## Cu [#225], stretched along [100] with all other stress components relaxed to a constant 8 GPa hydrostatic pressure, stress and strain in excess of their hydrostatic values
r²SCAN results
remark: not checked against measurements; in r2SCAN an instability sets in before the peak
ideal strength in tension (first peak of the true stress vs. strain curve): 35.9 GPa
engineering strain corresponding to the ideal tensile strength: 40 %

## a-In-Ga-O (cation ratio In:Ga = 1:1), O atom (bonded to 1 In and 2 Ga; 2.64 Å from the defect) at an O vacancy holding one H (charge -1; as H on metal; the missing O was bonded to 3 In and 1 Ga; nearest metals In at 2.0 Å, Ga at 2.1 Å, In at 2.2 Å, In at 2.4 Å and Ga at 3.2 Å)
r²SCAN results
remark: not checked against measurements; a learned potential made the glass; it may ionize in a larger cell; metals trap two of the electrons, and in HSE06 such forms are almost never as stable as charge +1; without the cell's charged background, about 0.2 eV higher per unit of positive charge; with the core hole its sign may differ
O 1s binding energy shift in the initial-state approximation, relative to the O mean in the pristine film: -0.10 eV
initial-state ΔBE(O 1s) vs. the same atom without the defect: -0.08 eV

## amorphous In-Ga-Zn oxide (In:Ga:Zn = 3:1:1), O atom (bonded to 3 In and 1 Zn; 3.65 Å from the defect) at interstitial H (charge +1; as a hydroxyl; nearest metals In at 2.6 Å, In at 2.7 Å, Zn at 2.9 Å, In at 2.9 Å and In at 3.1 Å)
LAK on r2SCAN geometries results
remark: such values missed their lab check; a learned potential made the glass
¹⁷O C_Q: -2.71 MHz

## polar orthorhombic (Pca21) ZrO2 with La on 3.12% of the cation sites and Nb on 3.12% of the cation sites, stress-free, one quasi-random Zr30LaNbO64 cell, uniform polarization reversal through the tetragonal structure
HSE06 on r2SCAN+rVV10 geometries results
calculated bandgap energy (at the transition state): 4.8 eV

## gas-phase ion-pair formation e⁻ + iPr-amd → (CH3)2CHNC(CH3)N⁻ + iPr⁺ + e⁻, parent molecule: the neutral radical of the N,N'-diisopropylacetamidinato ligand
B2GP-PLYP-D3(BJ)//ωB97X-D3(BJ) results
remark: not checked against measurements
thermodynamic energy threshold E_thr at 0 K: 8.47 eV

## clean Cu2O(111) surface, ordered monolayer of the carboxylic acid C12H22O2 (R-COOH → RCOO* + H*, R = undec-10-enyl, H* on a surface anion)
optB88-vdW on rev-vdW-DF2 geometries results
remark: not checked against measurements; a non-stoichiometric surface may be more stable; a small difference, which magnifies errors; at one density or more, not every molecule is bonded to the surface; at one density or more, protons moved, so the layer isn't quite the equation's product; at one density or more, includes a rearrangement of the surface
ΔE per added molecule (3.23 → 4.84 molecules/nm², ΔE < 0 favorable): -2.3 eV

## gaseous ZnCl(NMe2), name: chloro(dimethylamido)zinc
binary-encounter-Bethe (BEB) theory on Hartree-Fock orbitals with an ωB97M-V threshold results
remark: not checked against measurements
Maxwellian electron-impact ionization rate coefficient at Te = 2 eV: 4.5e-16 m³/s
Maxwellian electron-impact ionization rate coefficient at Te = 3 eV: 3.1e-15 m³/s
Maxwellian electron-impact ionization rate coefficient at Te = 5 eV: 1.8e-14 m³/s
Maxwellian electron-impact ionization rate coefficient at Te = 10 eV: 9.2e-14 m³/s

## AlPt [#198], Pt-on-Al antisite (Pt_Al)
PBEsol + defect scattering theory results
remark: not checked against measurements; only the initial slope, as a whole at.% may add far less; may not be converged with the cell's size; spin-orbit coupling would change it
Δρ0/c in the dilute limit: 55.9 μΩ cm per at.%

## amorphous Al2O3 with 7.2 OH per nm², reaction [C4H7O2]* + Mo(CO)6 → [C4H7O2]Mo(CO)5* + CO at a full inhibitor layer of butanoic acid (bound by nPrCOOH + OH* → C4H7O2* + H2O; 4.5 per nm²), 1.11 nm² cell
r2SCAN+rVV10 results
remark: one patch of a glass that a learned potential made; the slab has a lower form
reacting Mo···O separation at the transition state: 2.76 angstrom
reacting Mo···C separation at the transition state: 2.98 angstrom

## FeSi-type GaPt, relaxed using the r2SCAN functional
r2SCAN + SOC results
Sharvin conductance per unit area through the (001) plane: 0.252 ×10¹⁵ S/m²
Sharvin conductance per unit area through the (110) plane: 0.255 ×10¹⁵ S/m²
Sharvin conductance per unit area through the (111) plane: 0.257 ×10¹⁵ S/m²

## amorphous In-Ga oxide (In:Ga = 1:5), Ga atom (bonded to 4 O; 2.43 Å from the defect) at interstitial H (charge +1; as a hydroxyl; nearest metals Ga at 2.4 Å, Ga at 2.6 Å, In at 2.7 Å, Ga at 2.9 Å and Ga at 3.6 Å)
r²SCAN results
remark: not checked against measurements; a learned potential made the glass; without the cell's charged background, about 0.2 eV higher per unit of positive charge; with the core hole its sign may differ
Ga 1s binding energy shift in the initial-state approximation, relative to the Ga mean in the pristine film: -0.08 eV
initial-state ΔBE(Ga 1s) vs. the same atom without the defect: 0.18 eV

## gas-phase reaction SnCl3(NHiPr) → SnHCl3 + HN=CMe2
ωB97M(2)//PBE0-D3(BJ) results
remark: not checked against measurements
reaction enthalpy at 298 K: 91.6 kJ/mol

## GaAs, calculated under the RTA at a temperature of 300 K
r2SCAN + Boltzmann transport (3- and 4-phonon and isotope scattering) results
frequency up to which the spectral thermal conductivity integrates to 10% of κ_lat: 0.55 THz
frequency up to which the spectral thermal conductivity integrates to 50% of κ_lat: 1.8 THz
frequency up to which the spectral thermal conductivity integrates to 90% of κ_lat: 3.9 THz

## thermal ALD of CoSi on Co/Si-terminated CoSi(100) from CoCl2, then SiCl4, then H2, doses: 10 Pa for 2 s then 100 Pa for 10 s then 100 Pa for 10 s, with 5 s purges
a mean-field microkinetic model on r2SCAN+rVV10//rev-vdW-DF2 (worse than guessing on published processes) results
remark: this model missed its lab check; growth from the precursor alone may be false; some by-products' volatility is assumed; the slab's lower magnetic state isn't used; self-limited growth, off the film's composition
net Co growth per cycle at 300 °C: 4.8 atoms/nm²
net Si growth per cycle at 300 °C: 0.36 atoms/nm²
net Co growth per cycle at 400 °C: 2.9 atoms/nm²
net Si growth per cycle at 400 °C: 0.10 atoms/nm²

## the gas-phase ligand exchange Si(CH3)4 + BH3 → SiH(CH3)3 + BH2CH3
ωB97M-V//ωB97X-D3(BJ) results
remark: not checked against measurements
enthalpy of reaction at 298 K: -9.2 kJ/mol
reaction free energy ΔG at 100 °C and 1 bar: -22.5 kJ/mol
reaction free energy ΔG at 200 °C and 1 bar: -25.9 kJ/mol
reaction free energy ΔG at 300 °C and 1 bar: -29.2 kJ/mol
reaction free energy ΔG at 400 °C and 1 bar: -32.5 kJ/mol

## amorphous In-Ga-Zn oxide (In:Ga:Zn = 3:2:1), Zn atom (neighbours O at 1.92, 2.00, 2.01 and 2.05 Å; nearest metal Ga at 2.99 Å; 2.05 Å from the defect) at an O vacancy holding one H (charge 0; as H on metal; the missing O was bonded to 1 Ga and 3 Zn; nearest metals Zn at 1.7 Å, Ga at 1.8 Å, Zn at 2.0 Å, In at 3.2 Å and Ga at 3.5 Å)
r²SCAN results
remark: a learned potential made the glass; this form is never the stable one in HSE06
spin-up minus spin-down s-electron count in the atomic PAW sphere: -0.002 electrons
p contribution to the atom's net spin in its projector augmented-wave (PAW) sphere: -0.001 electrons
d contribution to the atomic spin moment inside the PAW sphere: 0.006 electrons

## H3PO4-aided reaction of liquid water with Si(SiH3)3-Br (a cluster model of silicon after a halogen etch) that breaks the Si-Br bond, 3 extra explicit H2O, [etchant] = 1 M, associative pathway
ωB97M-V/SMD//B3LYP-D4 results
remark: this method missed its lab check; rough, as its top isn't a saddle
contribution of the gas-phase electronic energy to Δ‡G at T = 25 °C: -43.9 kJ/mol
implicit solvation contribution to the free energy barrier at 25 °C: 22.7 kJ/mol
zero-point energy contribution to the Gibbs free energy of activation at 25 °C: 4.9 kJ/mol
thermal enthalpy correction to ΔG‡ (excluding ZPE) at 25 °C: 2.4 kJ/mol
entropic barrier −TΔS‡ at 25 °C: 51.7 kJ/mol

## SiI2 on (131)-oriented C54 TiSi2 with a mixed Si/Ti terminating layer (crystal axes chosen so that a < b < c)
rev-vdW-DF2 results
remark: some starts fell apart, so it may be short-lived
ΔZPVE on adsorption: 0.03 eV
total net Bader charge summed over the adsorbate atoms: -0.45 e
ΔΦ (after minus before adsorption) at one adsorbate per 1.11 nm²: 0.50 eV
highest adsorbate normal-mode frequency (harmonic approximation): 333 cm⁻¹

## gas-phase reaction cyclo[C(CH2)CHCHCHCH] → cyclo[C(CH2)CHCCHCH] + H
ωB97M(2)//PBE0-D3(BJ) results
remark: not checked against measurements
reaction enthalpy at 298 K: 489.8 kJ/mol

## interstitial chlorine in amorphous indium gallium oxide (In:Ga = 2:1), mean over sites, EF = Ec, versus ½Cl2
HSE results
remark: a learned potential made the glass; not checked against measurements
formation energy at charge -1: -0.27 eV

## NiAl [Pm-3m], dissolved Zr, rich limits set by the pure elements or spontaneous vacancies, ignoring other compounds
PBEsol on r2SCAN geometries results
remark: the same calculation in r2SCAN missed its lab check; this route is in doubt
Q (V_Ni mechanism, equilibrium, Ni-rich, from the most stable site): 6.61 eV
equilibrium activation energy for diffusion by the Al vacancy mechanism, relative to its most stable site (Ni-rich limit): 2.55 eV
equilibrium activation energy for diffusion by the Ni vacancy mechanism, relative to its most stable site (Al-rich limit): 3.25 eV
Q (V_Al mechanism, equilibrium, Al-rich, from the most stable site): 3.66 eV

## a-InGaZnO4 (cooling rate 3 K/ps), O atom (bonded to 1 In, 2 Ga and 1 Zn; 3.49 Å from the defect) at interstitial H (charge -1; as a hydroxyl; nearest metals Zn at 2.2 Å, In at 2.6 Å, Ga at 2.6 Å, In at 2.7 Å and In at 2.8 Å)
HSE06 on r2SCAN geometries results
remark: such values missed their lab check; a learned potential made the glass; metals trap two of the electrons, and in HSE06 such forms are almost never as stable as charge +1; includes a lasting rearrangement of the glass; the sign means little, as η is near 1
¹⁷O C_Q: -3.35 MHz

## H2S adsorbed on bare TiC(100), coverage 0.82 per nm², intact
r2SCAN+rVV10 results
remark: at best metastable, as a reacted form is lower in r2SCAN+rVV10
q_ads (Bader, net): 0.02 e
adsorbate-induced work-function shift, Δφ: -0.36 eV

## gaseous RuO4, name: ruthenium tetroxide
ωB97X-D3(BJ) results
distance from central Ru to ligand O: 1.656 angstrom
θ_O-Ru-O: 109 deg